crystal, symmetry, system, method, result, observed
SnSi5C6, Cm, -1.2% isotropic strain within the (001) plane, PET-OMAD-S (machine-learned potential), E_strain 3.881 meV atom⁻¹; half-trace of the in-plane stress tensor (compression negative) -4.723 GPa, -
NiBr2 (nickel bromide), R-3m, +0.8% isotropic strain within the (0001) plane, PBE+D3(BJ), unit cell dimension a 3.668 Å; c-axis lattice parameter 18.05 Å; ρ_calc 5.176 g/cm3; mean nearest-neighbor separation 2.536 Å; shortest Ni–X distance (X in the first shell) 2.536 Å; longest Ni–neighbour distance in the first coordination sphere 2.536 Å, "unstrained NiBr2 (CdCl2 type, R-3m): a = 3.708 Å; unstrained NiBr2 (R-3m): density = 5.1 g/cm³"